When the Al<sub>5</sub>V (10-10) surface (space group P6<sub>3</sub>22, hexagonal) (4.2 Å film) is calculated with MACE-MPA-0 (machine-learned potential), the γ<sub>surf</sub> is 1.52 J m⁻².

We ran PET-OMat-S+D3(BJ) (machine-learned potential) on Cu3AgZn2Si2S8 (space group P1) and found that its bulk modulus B is 83 GPa.